Within r2SCAN ΔSCF on r2SCAN+rVV10 geometries, a Ge atom (bonded to 4 O, and to Cu of the surface) of intact adsorbed Ge(OMe)4 on clean Cu(111) surface (coverage 1.14 per nm²) (remark: its lab check passed, but had no case like this; a 3p hole stands in for the 3d one; at best metastable, as a reacted form is lower) is found to have a Ge 3d5/2 binding energy (referenced to the Fermi level, calibrated to one measured line) of 29.69 eV.